First-principles data

formula & symmetry & functional & result \\
\hline
IrAl$_3$ & Pm$\bar{3}$m & GGA-PBEsol & DOS near E$_F$ (about ±0.2 eV) 0.269 states/eV per atom; polycrystalline shear modulus in the Voigt-Reuss-Hill approximation 65.57 GPa; polycrystalline Young's modulus (Hill) 173.8 GPa; C$_{11}$ 248.1 GPa; C$_{12}$ 124.7 GPa; C$_{44}$ 68.30 GPa \\
Pd$_2$Ni$_3$ & I4/mmm & GGA-PBEsol & DOS near E$_F$ (about ±0.2 eV) 1.630 states/eV per atom; spin polarisation of the electronic states near the Fermi level -72.31 %; largest local spin magnetic moment μ$_{spin}$ 0.794 Bohr magnetons \\